Calculated properties

crystal & symmetry & case & functional & remark & result \\
\hline
BiSbScFeO$_{6}$ & R3 & - & SevenNet-0 (machine-learned potential) & - & c$_{44}$ 24.36 GPa; highest Γ-point phonon frequency of the simulation cell 617.9 cm-1; energy relative to the composition-weighted average of Bi$_{2}$ScFeO$_{6}$ and Sb$_{2}$ScFeO$_{6}$ in their R3 forms 0.037 meV per atom; Poisson's ratio from the Hill-averaged bulk and shear moduli 0.253; longitudinal acoustic velocity (polycrystalline average) 3.814 km/s; transverse acoustic velocity v$_{T}$ in polycrystalline form 2.193 km/s \\
Pb$_{3}$GeSn$_{2}$ & Imm2 & (010) surface, 13.9 Å film & r2SCAN & - & WF 4.41 eV \\
MgLaGa & P31m & neutral vacancy on the lanthanum sublattice, 27-atom cell, from the pure elements & vdW-DF2 & doubtful: it includes the strain energy of another functional's geometry & formation energy 1.83 eV \\
CuGaSeTe & Cc & - & PBE & without LO-TO splitting & highest phonon wavenumber at q = 0 (without LO–TO splitting) 224 cm-1 \\
YAlIn2 & P4/mmm & - & r2SCAN & - & average DOS within approximately ±0.4 eV of the Fermi level 0.372 states/eV per atom; energy relative to the composition-weighted average of YAl$_{3}$ and YIn$_{3}$ in their Pm$\bar{3}$m forms 45.78 meV per atom \\
SnPtTe$_{4}$ & Imma & (110) surface, 11.4 Å film & r2SCAN & - & conduction band minimum below the vacuum level 4.80 eV \\
GeSi$_{2}$N$_{4}$ & Pm & neutral vacancy on the germanium sublattice (site 2 of 2), 28-atom cell & PBE & - & total magnetic moment per cell 3.962 μ_B \\
LuAl$_{3}$O$_{6}$ & R3 & - & HSE06@PBE & - & calculated maximum gap around the Fermi energy 7.050 eV; calculated E$_{gap}$ (HOMO-LUMO) 7.050 eV \\
Sc$_{4}$C$_{3}$N & Pm$\bar{3}$m & - & PBE & - & bulk modulus B$_{0}$ 162 GPa \\
MoGeSi & I4mm & neutral vacancy on the silicon sublattice, 27-atom cell, from the pure elements & PET-OMat-S (machine-learned potential) & - & formation energy 1.79 eV \\
Fe3Ni & Fm-3m & - & PBE & - & total magnetic moment per atom 2.12 μB/atom \\
TiFe & Pm$\bar{3}$m & neutral vacancy on the iron sublattice, 32-atom cell, Ti-rich & PET-MAD-S 1.6 (machine-learned potential) & - & formation energy 0.76 eV \\